Calculations on an unsupported 8-cation-layer ZrO$_{2}$ (001) slab cleaved from the monoclinic P21/c phase (without adsorbed species) with HSE06 on r2SCAN+rVV10 geometries (remark: not checked against measurements) yield a surface formation energy (mean of both faces) of 1.5 J m-2, an excess energy over the monoclinic bulk crystal (space group P21/c) of 309.9 meV per cation and an absolute vacuum-level difference between the two surfaces of 0.00 eV.
With r2SCAN+rVV10, we obtain for an isolated Al$_{2}$O$_{3}$(010) slab of 10 cation layers built from the θ phase (C2/m) (hkl relative to a 11.8 Å × 2.9 Å × 5.6 Å cell, unpassivated) (remark: not checked against measurements) a surface formation energy (mean of both faces) of 2.3 J m-2, an energy relative to the bulk α (corundum, R-3c) phase of 529.7 meV per cation, an energy of the crystal that it was cut from relative to the bulk α (corundum, R-3c) phase of 76.9 meV per cation and an absolute vacuum-level difference between the two surfaces of 0.00 eV.
With one-shot HSE06 on r2SCAN+rVV10 orbitals and geometries, we obtain for a free-standing (001) film of 6 cation layers cut from polar orthorhombic (Pca21) HfO2 (polar axis c, with 1 × (F⁻ added on the positive face and H⁺ added on the negative face) per 26 Å² cell) (remark: not checked against measurements) a surface formation energy (mean of both faces, relative to the crystal and free HF at 0 K) of 1.2 J m-2, an E$_{form}$ from bulk monoclinic P21/c and free molecular HF at 0 K of 398.5 meV per cation and a relative energy of the parent bulk polymorph, referenced to bulk monoclinic P21/c of 71.9 meV per cation.
Calculations on the 6-cation-layer unsupported (001) slab of anatase TiO$_{2}$ (space group I41/amd) (2×2 cell, with 3 × (O replaced by 2 F) on each face per 57 Å² cell) with LDA on r2SCAN+rVV10 geometries (remark: not checked against measurements) yield a surface formation energy (mean of both faces, relative to the crystal and free HF and H2O at 0 K) of -0.4 J m-2, a ΔE per O → 2 F exchange vs. the bare slab (HF in, H$_{2}$O out, negative if favorable) of -2.032 eV and an absolute vacuum-level difference between the two surfaces of 0.00 eV.
Calculations on the (211) surface of CuAl2 (I4/mcm) (outer planes as cut: Al/Cu/Cu/Al at depths of 0.0/0.2/1.4/1.6 Å, axes: 6.0 × 6.0 × 4.9 Å) with r2SCAN+rVV10//rev-vdW-DF2 (remark: not checked against measurements; in this method the crystal is unstable against its neighbouring phases; the surface reconstructs far from this termination) yield a surface formation energy (at mid-range chemical potentials) of 1.9 J m-2.
With r2SCAN+rVV10, we obtain for an unsupported 8-cation-layer Hf$_{0.5}$Zr$_{0.5}$O$_{2}$ ($\bar{1}$01) slab cleaved from the monoclinic P21/c phase (alternating planes of hafnium and zirconium, subjected to a biaxial strain of +1.5%, pristine surfaces) (remark: not checked against measurements) a surface formation energy (mean of both faces, relative to the equally strained crystal) of 1.7 J m-2, an E − E$_{bulk}$(monoclinic P21/c, unstrained) of 483.2 meV per cation, a bulk energy difference ΔE (equally strained parent crystal minus unstrained monoclinic P21/c) of 18.2 meV per cation and an absolute vacuum-level difference between the two surfaces of 0.00 eV.
With PBEsol, we obtain for the (3 $\bar{1}$ 1) surface plane of intermetallic NiAl (Pm$\bar{3}$m, cubic) (unreconstructed, vicinal to Al-ended (100), second lowest-energy edge termination in PBEsol at midway chemical potentials, whose least coordinated atom is Al with 6 neighbours, stoichiometric) (remark: not checked against measurements) a surface formation energy (chemical potentials midway between the pure elements' limits) of 2.2 J m-2.
With PBEsol, we obtain for the (153) surface of TiN (Fm-3m) (unreconstructed, vicinal to N-ended (111), second lowest-energy edge termination in PBEsol at midway chemical potentials, whose least coordinated atom is N with 2 neighbours, stoichiometric) (remark: not checked against measurements; may include a rearrangement that the flat terrace's cell can't make) a surface formation energy (chemical potentials midway between the pure elements' limits) of 3.9 J m-2.
Calculations on the (7 7 $\bar{2}$) surface plane of Ta (Im$\bar{3}$m, cubic) (non-reconstructed, misoriented from the (110) plane) with PBEsol (remark: not checked against measurements) yield a surface formation energy of 2.8 J m-2.
With r2SCAN+rVV10 on rescaled PBEsol geometries, we obtain for the (30$\bar{3}$2) surface of Ru (P6$_{3}$/mmc, hexagonal) (unreconstructed stepped surface, (10$\bar{1}$1) terraces with closely spaced top two planes, PBEsol minimum-energy edge termination with 8-fold coordinated Ru as its least coordinated atom) (remark: not checked against measurements) a surface formation energy of 3.6 J m-2.